{"compound": "Mn2GeSe4", "space_group": "I-42m", "method": "evGW@r2SCAN", "theoretical minimum direct band gap [eV]": 2.755}
{"compound": "Ca2SnTe3", "space_group": "Immm", "method": "HSE", "theoretical minimum direct band gap [eV]": 1.625}